DFT results

We ran r2SCAN on TiTa5C3 in C2/m and found that its minimum tantalum–carbon bond distance d_min is 2.13 Å and its minimum titanium–carbon bond distance d_min is 2.13 Å.
We ran r2SCAN on Ni3Rh3Cu in P63/m and found that its formation enthalpy is 0.07 eV/atom.